Crystal	Space group	Case	Functional	Remark	Result
SiO2(101) (α-cristobalite, 4.9 single silanols/nm²)	-	band of the bend of OH bonded to Si (the lower in wavenumber of 2 such; 3 modes per cell) at the reacting site after the step In-O-H* + HfCl4 → In-O-HfCl3* + HCl (earlier: InMe3 binds at O-H and loses Me as CH4, then H2O replaces the grafted group's Me with OH, releasing CH4 (twice)), computational cell 1.6 nm² in area	rev-vdW-DF2	such values missed their lab check in r2SCAN+rVV10; the product may have lower forms	harmonic band position averaged over modes with intensities as weights 865 cm⁻¹
tetragonal Al3V	I4/mmm, No. 139	Va_Al-N_i pair, vacancy at the 2b Wyckoff position of Al, Strukturbericht D0_22	PBEsol + defect scattering theory	not checked against measurements; only the initial slope, as a whole at.% may add far less; may not be converged with the cell's size	Δρ0,avg/c in the dilute limit 55.9 μΩ cm per at.%
ferroelectric Pca2_1 Hf0.5Zr0.5O2(001) film sandwiched between W(110) electrodes under short-circuit conditions	-	8 cation planes thick, ordered alloy, bcc W strained to fit the film, abrupt single-domain model, polarization counted from cubic fluorite, with Sr in place of all the outermost cations and 1 O removed for each outermost cation at its top interface, polarized away from the top interface	r²SCAN+rVV10	not checked against measurements	out-of-plane polarization Pz of the film's central structure, evaluated at zero field with cubic fluorite as the reference 63.1 μC/cm²; electric flux density D at mid-thickness of the film 65.9 μC/cm²; through-thickness strain in the middle of the film relative to bulk strained to the same in-plane lattice -0.3 %; bulk-averaged out-of-plane polar cation–anion offset Δz_bulk 0.29 Å
diffusion of Pt along the fcc Rh Σ5 (210)[001] symmetric tilt GB	-	-	RPBE	the same calculation in r2SCAN missed its lab check	Q along [001] (formation + migration) 2.14 eV; Q along [1-20] (formation + migration) 2.35 eV; activation energy in the easiest direction minus the bulk value -1.21 eV; minimum Qgb plus segregation energy, relative to lattice diffusion -1.46 eV